Simulation summary

crystal  case  method  remark  result
SiOCH-like methylated a-SiO2 (2.8 Si-CH3/nm², 1.4 OH/nm²) after WCl5 has reacted with surface O-H to give surface O-WCl4 and release HCl  H2 adsorbed, slab cell with a surface area of 1.45 nm²  rev-vdW-DF2//r2SCAN+rVV10  not checked against measurements; one patch of a glass that a learned potential made; the reference surface relaxed to a lower form; the slab may have a lower form  non-dissociative adsorption energy (negative if bound) -0.03 eV
bare TiN(100) slab  H2 adsorbed on a full inhibitor layer of CF3COOH (bound by CF3COOH → C2O2F3* + ½ H2; 5.6 per nm²), at a gas pressure of 10 Pa, in a 1.78 nm² simulation cell  transition-state theory on rev-vdW-DF2//r2SCAN+rVV10  r2SCAN+rVV10 missed its lab check on layers' densities and losses  log10(equilibrium coverage) of the molecularly adsorbed species at 250 °C, as a fraction of sites and with reactions neglected -6.4
clean Cu(111)  reaction [C6H6N]* + Ru(acac)2(CO)2 → acac* + [C6H6N]Ru(acac)(CO)2 (Ru(acac)2(CO)2 = bis(acetylacetonato)dicarbonylruthenium) at a full inhibitor layer of aniline (bound by aniline → C6H6N* + ½ H2; 5.4 per nm²), at a gas pressure of 10 Pa, in a 1.48 nm² simulation cell  transition-state theory on optB88-vdW//r2SCAN+rVV10  not checked against measurements; a surface atom is drawn up, over an unknown barrier; from a constrained structure, not a true saddle; the final products' energy is unknown; with estimated vibrations  log₁₀ of the net reaction rate per surface site (s⁻¹) at 150 °C, side reactions ignored -26.4; log₁₀ of the net reaction rate per surface site (s⁻¹) at 250 °C, side reactions ignored -21.8; log₁₀ of the net reaction rate per surface site (s⁻¹) at 350 °C, side reactions ignored -18.6
bare amorphous HfO2  reaction [C6H5N]H* + Hf(NMe2)4 → [C6H5N]Hf(NMe2)3* + HNMe2 (Hf(NMe2)4 = tetrakis(dimethylamido)hafnium) at a full inhibitor layer of aniline (bound by aniline → C6H6N* + H*; 1.7 per nm²), less one molecule per cell,, 1.19 nm² cell  optB88-vdW//r2SCAN+rVV10  not checked against measurements; one patch of a glass that a learned potential made; the reference layer relaxed to a lower form  E_TS − E(separated reactants) -1.78 eV; activation barrier from the adsorbed state 1.21 eV; energy of the adsorbed products relative to the separated reactants -2.66 eV; overall energy change of reaction from isolated reactants to isolated products -1.91 eV
clean Ru(0001)  reaction Ru(tmm)(CO)3 → Ru(tmm)(CO)2* + CO* (Ru(tmm)(CO)3 = tricarbonyl(trimethylenemethane)ruthenium) at a full inhibitor layer of benzoic acid (bound by PhCOOH → C7H5O2* + ½ H2; 1.9 per nm²), less one molecule per cell,, slab cell with a surface area of 1.57 nm²  rev-vdW-DF2//r2SCAN+rVV10  not checked against measurements  energy of the adsorbed products relative to the separated reactants -3.57 eV
bare W(110)  reaction Al(iBu)3 → Al(iBu)2* + iBu* (Al(iBu)3 = triisobutylaluminium) at a full inhibitor layer of aniline (bound by aniline → C6H6N* + ½ H2; 2.7 per nm²), less one molecule per cell,, 1.48 nm² cell  optB88-vdW//r2SCAN+rVV10  not checked against measurements; from a constrained structure, not a true saddle  E_TS − E(separated reactants) -0.93 eV; activation barrier from the adsorbed state 0.88 eV; ΔE‡ shift of the TS level by the inhibitor (inhibited − uninhibited, best site on each) 1.62 eV
Si0.5Ge0.5(100)(2×1) at 1 ML H coverage (one H on each dimer atom)  reaction Ge-H* + SiH3Cl → Ge-SiH3* + HCl, at a gas pressure of 10 Pa, in a 1.22 nm² simulation cell  transition-state theory on ωB97M-V//r2SCAN+rVV10  r2SCAN+rVV10 missed its lab check on sticking probabilities; one random arrangement of the alloy; with estimated vibrations  log10(k/s⁻¹) from the adsorbed state at 250 °C -5.4